Simulation summary

crystal & symmetry & functional & K0 [GPa] & measured \\
\hline
Cd2InGa3O8 & R-3m & SevenNet-l3i5 (machine-learned potential) & 149 & - \\
wurtzite CdS & - & PET-OMAD-S (machine-learned potential) & 60 & bulk modulus 61.5 GPa \\